rhombohedral Ba15O14 (space group R-3m) was studied in r²SCAN, where its width of the hyperbolic range of photon energy equals 0.00 eV, its chroma C* equals 10, its lightness L* equals 39, its redness a* equals 3, its yellowness b* equals -10 and its least plasma energy over polarisations equals 0.66 eV.
Within r²SCAN, cubic Bi3In2 (space group I-43d) is found to have a width of the hyperbolic range of photon energy of 0.00 eV, a chroma C* of 4, a lightness L* of 89, a redness a* of -2, a yellowness b* of 3 and a least plasma energy over polarisations of 2.76 eV.
rhombohedral Ag3Mg2O3 (space group R-3m) was studied in r²SCAN, where its width of the hyperbolic range of photon energy equals 0.00 eV, its chroma C* equals 15, its lightness L* equals 74, its redness a* equals -7, its yellowness b* equals 14 and its least plasma energy over polarisations equals 1.75 eV.
cubic Au3Na4Pd (space group Im-3m) was studied in r²SCAN, where its width of the hyperbolic range of photon energy equals 0.00 eV, its chroma C* equals 6, its lightness L* equals 83, its redness a* equals -3, its yellowness b* equals 6 and its least plasma energy over polarisations equals 4.89 eV.
hexagonal IrPt2 (space group P63/mmc) was studied in r²SCAN, where its width of the hyperbolic range of photon energy equals 0.00 eV, its chroma C* equals 4, its lightness L* equals 90, its redness a* equals 1, its yellowness b* equals 4 and its least plasma energy over polarisations equals 6.76 eV.
Within r2SCAN+rVV10, cubic GeLa4Se3 (space group Pm-3m) is found to have a width of the hyperbolic range of photon energy of 0.00 eV, a chroma C* of 3, a lightness L* of 59, a redness a* of -3, a yellowness b* of 0.0 and a least plasma energy over polarisations of 3.56 eV.
rhombohedral C2Si3 (space group R3m) was studied in r2SCAN+rVV10, where its width of the hyperbolic range of photon energy equals 0.15 eV, its chroma C* equals 11, its lightness L* equals 57, its redness a* equals -6, its yellowness b* equals 9 and its least plasma energy over polarisations equals 1.96 eV.
Within r²SCAN, tetragonal Al3LaSi4 (space group P-4m2) is found to have a width of the hyperbolic range of photon energy of 0.00 eV, a chroma C* of 3, a lightness L* of 86, a redness a* of 3, a yellowness b* of 0.0 and a least plasma energy over polarisations of 3.73 eV.
orthorhombic La2Pd3Si5 (space group Ibam) was studied in r²SCAN, where its width of the hyperbolic range of photon energy equals 0.00 eV, its chroma C* equals 2, its lightness L* equals 76, its redness a* equals 0.00, its yellowness b* equals 2 and its least plasma energy over polarisations equals 2.44 eV.
hexagonal IrRh2 (space group P63/mmc) was studied in r²SCAN, where its width of the hyperbolic range of photon energy equals 0.00 eV, its chroma C* equals 4, its lightness L* equals 91, its redness a* equals -1, its yellowness b* equals 4 and its least plasma energy over polarisations equals 7.72 eV.
LiPd2Sn (space group Fm-3m) was studied in r²SCAN, where its width of the hyperbolic range of photon energy equals 0.00 eV, its chroma C* equals 24, its lightness L* equals 79, its redness a* equals 8, its yellowness b* equals 22 and its least plasma energy over polarisations equals 7.62 eV.
Within r2SCAN+rVV10, cubic ordered InSb0.125As0.875 (space group F-43m) is found to have a width of the hyperbolic range of photon energy of 0.00 eV, a chroma C* of 5, a lightness L* of 70, a redness a* of -1, a yellowness b* of 5 and a share of sunlight that a flat surface absorbs of 64 %.
Within r²SCAN, hexagonal GaGe2Mg6 (space group P-62m) is found to have a width of the hyperbolic range of photon energy of 0.41 eV, a chroma C* of 5, a lightness L* of 84, a redness a* of -5, a yellowness b* of -1 and a least plasma energy over polarisations of 2.77 eV.
Within r²SCAN, triclinic Mo8NO15 (space group P1) is found to have a width of the hyperbolic range of photon energy of 0.00 eV, a chroma C* of 13, a lightness L* of 53, a redness a* of 13, a yellowness b* of 2 and a least plasma energy over polarisations of 2.01 eV.
Ba3La2Ge2S4 (space group R-3m) was studied in r2SCAN+rVV10, where its width of the hyperbolic range of photon energy equals 0.00 eV, its chroma C* equals 3, its lightness L* equals 55, its redness a* equals 3, its yellowness b* equals 1 and its least plasma energy over polarisations equals 2.27 eV.
C14 Laves phase MgZn2 was studied in r²SCAN, where its width of the hyperbolic range of photon energy equals 0.00 eV, its chroma C* equals 1, its lightness L* equals 91, its redness a* equals 0.00, its yellowness b* equals -1 and its least plasma energy over polarisations equals 5.34 eV.
cubic NSc3Si (space group Pm-3m) was studied in r²SCAN, where its width of the hyperbolic range of photon energy equals 0.00 eV, its chroma C* equals 11, its lightness L* equals 63, its redness a* equals 10, its yellowness b* equals -4 and its least plasma energy over polarisations equals 4.11 eV.
Within r2SCAN+rVV10, PtTe3 (space group R-3m) is found to have a width of the hyperbolic range of photon energy of 0.00 eV, a chroma C* of 1, a lightness L* of 91, a redness a* of -1, a yellowness b* of 0.0 and a least plasma energy over polarisations of 7.71 eV.
Within r²SCAN, rhombohedral Pb5Te2 (space group R-3m) is found to have a width of the hyperbolic range of photon energy of 0.00 eV, a chroma C* of 5, a lightness L* of 86, a redness a* of -5, a yellowness b* of 1 and a least plasma energy over polarisations of 2.10 eV.
Within r²SCAN, tetragonal Ca8Mg2NiPt (space group P422) is found to have a width of the hyperbolic range of photon energy of 0.00 eV, a chroma C* of 8, a lightness L* of 86, a redness a* of 1, a yellowness b* of 8 and a least plasma energy over polarisations of 3.67 eV.
cubic In4SbTe3 (space group Pm-3m) was studied in r2SCAN+rVV10, where its width of the hyperbolic range of photon energy equals 0.00 eV, its chroma C* equals 9, its lightness L* equals 76, its redness a* equals 3, its yellowness b* equals -9 and its least plasma energy over polarisations equals 6.16 eV.
Within r2SCAN+rVV10, trigonal InSb7Sn4 (space group P-3m1) is found to have a width of the hyperbolic range of photon energy of 0.00 eV, a chroma C* of 1, a lightness L* of 94, a redness a* of 0.00, a yellowness b* of -1 and a least plasma energy over polarisations of 6.38 eV.
monoclinic GeLu3S2 (space group C2/c) was studied in r²SCAN, where its width of the hyperbolic range of photon energy equals 0.00 eV, its chroma C* equals 3, its lightness L* equals 62, its redness a* equals 1, its yellowness b* equals -2 and its least plasma energy over polarisations equals 4.24 eV.
rhombohedral BaCuNd3Te4 (space group R3m) was studied in r²SCAN, where its width of the hyperbolic range of photon energy equals 0.00 eV, its chroma C* equals 2, its lightness L* equals 59, its redness a* equals 0.00, its yellowness b* equals 2 and its least plasma energy over polarisations equals 3.21 eV.
Within r²SCAN, trigonal AlCu2O2 (space group P-3m1) is found to have a width of the hyperbolic range of photon energy of 0.43 eV, a chroma C* of 22, a lightness L* of 64, a redness a* of 4, a yellowness b* of 22 and a least plasma energy over polarisations of 1.23 eV.
trigonal In3Se4 (space group P-3m1) was studied in r2SCAN+rVV10, where its width of the hyperbolic range of photon energy equals 0.00 eV, its chroma C* equals 10, its lightness L* equals 54, its redness a* equals -2, its yellowness b* equals -10 and its least plasma energy over polarisations equals 1.63 eV.
tetragonal Bi3Li4 (space group P4/mmm) was studied in r²SCAN, where its width of the hyperbolic range of photon energy equals 0.00 eV, its chroma C* equals 39, its lightness L* equals 89, its redness a* equals -7, its yellowness b* equals 39 and its least plasma energy over polarisations equals 5.51 eV.
Within r²SCAN, orthorhombic AlNZr3 (space group Cmcm) is found to have a width of the hyperbolic range of photon energy of 0.00 eV, a chroma C* of 4, a lightness L* of 75, a redness a* of -1, a yellowness b* of 4 and a least plasma energy over polarisations of 1.83 eV.
Within r²SCAN, NaTlBi4 (space group Pmmm) is found to have a width of the hyperbolic range of photon energy of 0.00 eV, a chroma C* of 1, a lightness L* of 87, a redness a* of 1, a yellowness b* of 0.0 and a least plasma energy over polarisations of 4.20 eV.
Within r²SCAN, hexagonal GeLiSc (space group P-62m) is found to have a width of the hyperbolic range of photon energy of 0.00 eV, a chroma C* of 3, a lightness L* of 78, a redness a* of 1, a yellowness b* of -3 and a share of sunlight that a flat surface absorbs of 49 %.
Mg2InGa4 (space group I4/mmm) was studied in r²SCAN, where its width of the hyperbolic range of photon energy equals 0.00 eV, its chroma C* equals 4, its lightness L* equals 86, its redness a* equals -1, its yellowness b* equals -4 and its least plasma energy over polarisations equals 3.92 eV.
monoclinic As4Ta (space group C2/c) was studied in r2SCAN+rVV10, where its width of the hyperbolic range of photon energy equals 0.00 eV, its chroma C* equals 2, its lightness L* equals 73, its redness a* equals 0.00, its yellowness b* equals 2 and its least plasma energy over polarisations equals 3.55 eV.